DFT results

HfVSi2C4 (space group No. 156) | HSE06 hybrid DFT | N(E) within ~0.2 eV of EF: 0.159 states/eV per atom
YLuPAsO8 (space group I-4m2) | r2SCAN+D3(BJ) | frequency of the lowest Γ-point optical mode (negative values denote imaginary frequencies): 97.49 cm-1 | direction-averaged optical dielectric constant: 3.270 | direction-averaged n(0): 1.808 | optical anisotropy Δn (ne − no): 0.099